(101) BaRu$_4$Sn$_6$ surface (space group I$\bar{4}$2m, #121)
functional: RPBE
γ$_{surf}$: 0.92 J m⁻²

Sr3Mg16 (space group P63/mmc), (10-11) surface
functional: r²SCAN
γ$_{surf}$: 0.70 J m⁻²

(601) Zr$_6$Nb$_2$O$_{17}$ surface (space group C2, #5)
functional: r²SCAN
γ$_{surf}$: 1.48 J m⁻²

(101) OsIn$_{32}$As$_7$P$_{24}$ surface (space group P2, #3)
functional: r2SCAN+rVV10
γ$_{surf}$: 0.79 J m⁻²

(101) Ho$_3$Te$_2$ surface (space group Pnma, #62)
functional: r²SCAN
γ$_{surf}$: 0.86 J m⁻²

(114) Gd$_2$CoGa$_4$Ge$_2$ surface (space group I4/mmm, #139)
functional: r²SCAN
γ$_{surf}$: 1.19 J m⁻²

(211) antiperovskite La$_3$AlN surface
functional: r²SCAN
γ$_{surf}$: 1.01 J m⁻²

(10$\bar{1}$0) CaMg$_{17}$Zn$_{18}$Se$_{18}$S$_{18}$ surface (space group P3m1, #156)
functional: r²SCAN
γ$_{surf}$: 0.49 J m⁻²